Computed values

formula, symmetry, theory, result
nesquehonite (MgCO3·3H2O), -, r²SCAN+rVV10, Vzz(Mg) 0.40 ×10²¹ V/m²; asymmetry parameter η of the Mg EFG tensor 0.72; magnitude of the Mg quadrupole coupling constant 1.93 MHz; highest Mg NQR frequency 0.534 MHz; Vzz(C) 2.83 ×10²¹ V/m²; asymmetry parameter η of the C EFG tensor 0.09
Hf6NS, R-3, DFT (r2SCAN), nearest-neighbour bond length d(Hf–N) 2.22 Å; nearest-neighbour bond length d(Hf–S) 2.46 Å
rhodium oxyhydroxide, Pmn21, DFT (r2SCAN), nearest-neighbour bond length d(O–H) 1.05 Å; nearest-neighbour bond length d(Rh–O) 2.02 Å
Ba3LaFe2O9, P-3m1, r²SCAN+U, magnetic polarization J 0.38 T; spin polarization of the density of states at the Fermi level 100 %
CaAg3Te3, R-3, r²SCAN+rVV10, reflectance (λ = 450 nm) 25 %; reflectance (λ = 550 nm) 17 %; reflectance (λ = 633 nm) 11 %; reflectance (λ = 650 nm) 10 %
TaPd4In, C2/m, DFT (r2SCAN), mean Bader basin volume V_Bader of Ta 13.5 Å3; mean Bader basin volume V_Bader of Pd 16.9 Å3; mean Bader basin volume V_Bader of In 15.2 Å3
Na2MgPuS4, P2/m, hybrid DFT (HSE06), calculated bandgap 1.96 eV
CuAlBrCl3, P1, r²SCAN+rVV10, energy above the ground-state hull 37 meV atom⁻¹; energy of cohesion 3.53 eV atom⁻¹; D_calc 3.12 g cm⁻³
Sr2Pt4In3Sb, P-4m2, DFT (r2SCAN), Vzz(Sr) -0.65 ×10²¹ V/m²; asymmetry parameter η of the Sr EFG tensor 0.83; magnitude of the Sr quadrupole coupling constant 4.80 MHz; highest Sr NQR frequency 0.754 MHz; Vzz(Sb) -10.1 ×10²¹ V/m²; asymmetry parameter η of the Sb EFG tensor 0.00
Y5Ni2Sb, I4/mcm, DFT (r2SCAN), Y 4d PDOS at EF (states/eV/Y atom) 0.91; Ni 3d PDOS at EF (states/eV/Ni atom) 0.34; Sb 5s PDOS at EF (states/eV/Sb atom) 0.023; Sb 5p PDOS at EF (states/eV/Sb atom) 0.13
Y4CuZn, P4/mmm, DFT (r2SCAN), "relative change in magnetic moment per unit volumetric strain, (dM/M)/(dV/V) -1.29; bulk modulus under hydrostatic loading 54.2 GPa"
nickel manganite, Fdd2, r²SCAN+U, magnitude of the Mn quadrupole coupling constant 9.58 MHz; highest Mn NQR frequency 2.55 MHz